According to r²SCAN, Y2CaO4 (0 0 1) (Pnma) (against: GaN) has a semilocal ionisation energy of 6.08 eV and a semilocal electron affinity of 1.82 eV.